Simulation summary

crystal, symmetry, system, method, remark, substitutional energy [eV]
Ba3Si4, P42/mnm, "Cs substituting for Ba (site 2 of 3), 1 in 12", PBEsol+D3(BJ), doubtful: it includes the strain energy of another functional's geometry, 1.97
niobium tungsten sulfide (NbWS4), "P-6m2, #187", "Bi incorporated on the S sublattice (next to 3 Nb), 1/16 substitution", DFT (LDA), doubtful: it includes the strain energy of another functional's geometry, 2.22
K2Be2AsP, "P-6m2, #187", "Ge incorporated on the As sublattice, 1/4 substitution", DFT (LDA), doubtful: it includes the strain energy of another functional's geometry, 2.03
ordered Ge0.5Si0.5C, "P-4m2, #115", "Sb incorporated on the Ge sublattice, 1/8 substitution", PET-OMat-S (machine-learned potential), -, 2.05
tin platinum sulfide (SnPtS4), "P3m1, #156", "Ga incorporated on the Pt sublattice, 1/4 substitution", PET-OMat-S (machine-learned potential), doubtful: it includes the strain energy of another functional's geometry, 0.39
lithium iron phosphide (LiFeP), "P4/nmm, #129", "Pt incorporated on the Fe sublattice, 1/8 substitution", DFT-PBEsol, -, 0.03
zirconium vanadium fluoride (ZrVF6), "I4/mmm, #139", "W incorporated on the vanadium sublattice, 1/4 substitution", DFT-PBEsol, -, 5.63
GeSiN2O, Cm, "F substituting for O (next to 2 Ge), 1 in 6", WC, doubtful: it includes the strain energy of another functional's geometry, 1.49
B3 aluminum phosphide, -, "S incorporated on the P sublattice, 1/16 substitution", DFT-PBE, -, 0.38
zinc-blende indium antimonide, -, "P incorporated on the Sb sublattice, 1/16 substitution", PET-MAD-S 1.6 (machine-learned potential), -, 0.01
Al3BiAsSb, "P3m1, #156", "Zn incorporated on the Al sublattice (next to 1 As and 3 Sb), 1/12 substitution", TPSS, doubtful: it includes the strain energy of another functional's geometry, 0.51
tellurium, "C2, #5", "substitutional Sb (site 2 of 2), doped at 1 in 24, biaxially strained by +1.5% in the (11-20) plane", r2SCAN+rVV10, doubtful: it includes the strain energy of another functional's geometry, 0.15
tetragonal scheelite bismuth vanadate, -, "Mg incorporated on the Bi sublattice, 1/4 substitution", DFT-PBEsol, -, -0.77
vanadium aluminum carbide MAX phase, "P6_3/mmc, #194", "Mo incorporated on the vanadium sublattice, 1/16 substitution", RPBE, doubtful: it includes the strain energy of another functional's geometry, 0.50
titanium tantalum aluminum carbide (Ti3Ta3Al2C4), "P3m1, #156", "Zr incorporated on the Ti sublattice (site 3 of 3), 1/12 substitution", MACE-MPA-0 (machine-learned potential), -, 0.31
intermetallic Hf2ZrAl, "Pmm2, #25", "Sc incorporated on the Hf sublattice (next to 4 Al, 6 Hf and 2 Zr), 1/16 substitution", DFT-r2SCAN, -, 0.06